Crystal, Space group, Theory, Modulus of rigidity (G) [GPa], Elastic modulus [GPa], Poisson's coefficient ν, Density ρ [g cm⁻³], Bulk modulus (K) [GPa], Universal anisotropy index A^U
cubic K6Na14MgTl18, No. 200, r²SCAN, 14.3, 34.2, 0.20, 5.93, 19.0, 0.01
orthorhombic SrRh5As2, No. 71, r²SCAN, 64.5, 170, 0.32, 9.27, 152, 0.74